DFT results

Within PBE, B2 MgAu ((111) plane strained biaxially by +1.5%) is found to have a lattice parameter a of 3.326 Å, a mass density of 9.986 g/cm3, a mean distance to the closest neighbouring atom of 2.835 Å, a shortest Au nearest-neighbour distance of 2.835 Å, a longest Au bond length in the first coordination shell of 2.896 Å and a (111) out-of-plane strain of -0.909 %. In experiments on unstrained MgAu (CsCl type, Pm-3m), a = 3.26 Å.
Within PBE, HfTi4Fe24 (I-43m) is found to have a net spin moment of 1.6 μB/atom.
Within PBEsol, Cd3ZnS4 (Cm) is found to have a reciprocal of the direction-averaged inverse hole effective mass of 0.344 m_e.
Within PET-MAD-S 1.6 (machine-learned potential), trigonal Lu2ScCd9 (P-3m1, #164) is found to have a lowest q = 0 optical phonon frequency ν_opt (minus sign if imaginary) of 41.78 cm-1.
Within PBE+D4, SrCu2O2 (I41/amd) (-2% biaxial strain in the (110) plane) is found to have a computed bandgap of 1.6 eV. In the lab, unstrained SrCu2O2 (tetragonal, I41/amd) shows a band gap of 3.3 eV (direct).
O3-NaRuO2 (uniaxial strain ε = -1.5% along [0001]) was studied in PET-OMat-S+D3(BJ) (machine-learned potential) (remark: without LO-TO splitting), where its ω_max(Γ) equals 498 cm-1.
tetragonal CrH2 (I4/mmm, #139) was studied in PBE, where its net spin moment equals 0.0 μB/atom.
wurtzite BeS (P63mc) (at 5 GPa) was studied in PBE, where its computed bandgap equals 3.5 eV. As measured, BeS (F-43m) at ambient pressure has a band gap of 5.5 eV.